Calculated properties

| Crystal | Symmetry | Theory | Result |
|---|---|---|---|
| Cs5TlCl6 | C2/m, no. 12 | r²SCAN+rVV10 | closest Tl–Cl contact distance 3.27 Å; closest Cs–Cl contact distance 3.41 Å |
| Sr2CoGe2O7 | P-421m | r²SCAN+U | average second-order on-site IFC of Sr atoms 98 N/m; average second-order on-site IFC of Co atoms 219 N/m; average second-order on-site IFC of Ge atoms 597 N/m; average second-order on-site IFC of O atoms 235 N/m |